Calculated properties

HSE06 run on cadmium(II) sulfate [Cmcm], (110) face, terminated by O over S and 2 O, from the bulk band edges finished: electron affinity = 5.77 eV
r²SCAN+U run on NiTi2O5 [Cmcm], (001) face, terminated by a half layer of NiO over O finished: outward relaxation of surface Ni atoms relative to the slab center = -0.20 angstrom, outward relaxation of surface O atoms relative to the slab center = -0.14 angstrom